Calculated properties

B2 AuMn (space group Pm-3m, No. 221) by rVV10 (remark: not the ground state) → net magnetic moment μ 2.03 Bohr magnetons per atom
orthorhombic ordered AlP0.5Sb0.5 (space group Ima2, No. 46) by SevenNet-0 (machine-learned potential) → energy relative to the P-4m2 ordering 5.791 meV/atom
rhombohedral ordered Ge0.125Si0.875 (space group R3m, No. 160) by PET-OMat-S (machine-learned potential) (remark: without LO-TO splitting) → maximum zone-center phonon frequency (no LO-TO splitting) 497 cm^-1
hexagonal ReSTe (space group P-6m2, No. 187) by r2SCAN+rVV10 → density of states N(E) averaged over approximately E_F ± 0.2 eV 0.844 states/eV per atom
trigonal ordered In0.5Ga0.5AlS3 (space group P-3m1, No. 164) by GGA-PBEsol → formation energy -0.72 eV atom⁻¹
monoclinic Nb2TiRe (space group P2/m, No. 10), (001)-plane biaxial strain: -1.2% by GGA-PBEsol → volume per atom 16.0 A^3/atom
CoNi4Cu5 (space group P-6m2), -1.5% biaxial strain in the (0001) plane by EAM (force field) → volume per atom 11.2 A^3/atom
cubic WAu (space group Pm-3m, No. 221) by GGA-PBE → volume per atom 16.9 A^3/atom